According to r2SCAN, Au2Pd3Ta (Cmmm, orthorhombic) has a reflectance (450 nm) of 59 %, a reflectance (550 nm) of 53 %, a reflectance (633 nm) of 56 % and a reflectance (650 nm) of 57 %.
At the r2SCAN level, GaPt2BaGe (I4mm, tetragonal) shows a reflectance (450 nm) of 37 %, a reflectance (550 nm) of 41 %, a reflectance (633 nm) of 64 % and a reflectance (650 nm) of 67 %.
According to r2SCAN, Pd5SbTe (P4/mmm, tetragonal) has a reflectance (450 nm) of 39 %, a reflectance (550 nm) of 45 %, a reflectance (633 nm) of 56 % and a reflectance (650 nm) of 57 %.
At the r2SCAN level, Hf2BiAs (R3m) shows a reflectance (450 nm) of 48 %, a reflectance (550 nm) of 51 %, a reflectance (633 nm) of 50 % and a reflectance (650 nm) of 50 %.
According to r2SCAN+rVV10, Bi2SnCa2 (P63/mmc, hexagonal) has a reflectance (450 nm) of 46 %, a reflectance (550 nm) of 46 %, a reflectance (633 nm) of 57 % and a reflectance (650 nm) of 58 %.
According to r2SCAN, Ir2NiMgB (P4/mmm, tetragonal) has a reflectance (450 nm) of 51 %, a reflectance (550 nm) of 49 %, a reflectance (633 nm) of 51 % and a reflectance (650 nm) of 53 %.
At the r2SCAN level, Ga8Pd3Ba3 (Immm, orthorhombic) shows a reflectance (450 nm) of 52 %, a reflectance (550 nm) of 57 %, a reflectance (633 nm) of 57 % and a reflectance (650 nm) of 56 %.
At the r2SCAN level, TaHfBa2S6 (R-3m, rhombohedral) shows a reflectance (450 nm) of 31 %, a reflectance (550 nm) of 32 %, a reflectance (633 nm) of 28 % and a reflectance (650 nm) of 27 %.
According to r2SCAN, Ga3Pt3Mg (R-3, rhombohedral) has a reflectance (450 nm) of 56 %, a reflectance (550 nm) of 56 %, a reflectance (633 nm) of 57 % and a reflectance (650 nm) of 56 %.
According to r2SCAN, Pt2SrSi2 (P4/nmm, tetragonal) has a reflectance (450 nm) of 44 %, a reflectance (550 nm) of 63 %, a reflectance (633 nm) of 63 % and a reflectance (650 nm) of 64 %.
According to r2SCAN, Zn4Mg5Sr2 (C2/m, monoclinic) has a reflectance (450 nm) of 65 %, a reflectance (550 nm) of 71 %, a reflectance (633 nm) of 72 % and a reflectance (650 nm) of 71 %.
According to r2SCAN, Hf6GeSb2 (P-62m, hexagonal) has a reflectance (450 nm) of 47 %, a reflectance (550 nm) of 61 %, a reflectance (633 nm) of 61 % and a reflectance (650 nm) of 61 %.
At the r2SCAN level, ThIn (Pbcm) shows a reflectance (450 nm) of 58 %, a reflectance (550 nm) of 63 %, a reflectance (633 nm) of 62 % and a reflectance (650 nm) of 62 %.
According to r2SCAN, Mo5Zr (C2/m, monoclinic) has a reflectance (450 nm) of 58 %, a reflectance (550 nm) of 61 %, a reflectance (633 nm) of 61 % and a reflectance (650 nm) of 62 %.
At the r2SCAN level, AlV3B4 (Pmmm, orthorhombic) shows a reflectance (450 nm) of 48 %, a reflectance (550 nm) of 53 %, a reflectance (633 nm) of 50 % and a reflectance (650 nm) of 49 %.
According to r2SCAN, Al3Pd4 (R-3, rhombohedral) has a reflectance (450 nm) of 38 %, a reflectance (550 nm) of 58 %, a reflectance (633 nm) of 70 % and a reflectance (650 nm) of 72 %.
According to r2SCAN, ZrPdCuGa (F-43m) has a reflectance (450 nm) of 45 %, a reflectance (550 nm) of 41 %, a reflectance (633 nm) of 50 % and a reflectance (650 nm) of 51 %.
According to r2SCAN, Cu3SbS2 (C2/m) has a reflectance (450 nm) of 33 %, a reflectance (550 nm) of 37 %, a reflectance (633 nm) of 40 % and a reflectance (650 nm) of 41 %.
According to r2SCAN, AuSbSe (Pm, monoclinic) has a reflectance (450 nm) of 59 %, a reflectance (550 nm) of 60 %, a reflectance (633 nm) of 62 % and a reflectance (650 nm) of 63 %.
At the r2SCAN level, Al3Pt4Sr2Ge (P-4m2, tetragonal) shows a reflectance (450 nm) of 56 %, a reflectance (550 nm) of 66 %, a reflectance (633 nm) of 64 % and a reflectance (650 nm) of 63 %.
According to r2SCAN, FeIr2Pt (I-4m2) has a reflectance (450 nm) of 70 %, a reflectance (550 nm) of 68 %, a reflectance (633 nm) of 67 % and a reflectance (650 nm) of 66 %.
According to r2SCAN, In2Pt4ScY (P-6m2, hexagonal) has a reflectance (450 nm) of 45 %, a reflectance (550 nm) of 43 %, a reflectance (633 nm) of 48 % and a reflectance (650 nm) of 50 %.
According to r2SCAN, Au3AgPd2 (Fddd, orthorhombic) has a reflectance (450 nm) of 52 %, a reflectance (550 nm) of 55 %, a reflectance (633 nm) of 59 % and a reflectance (650 nm) of 60 %.
According to r2SCAN, Sc5Au6Al (Immm) has a reflectance (450 nm) of 37 %, a reflectance (550 nm) of 41 %, a reflectance (633 nm) of 48 % and a reflectance (650 nm) of 50 %.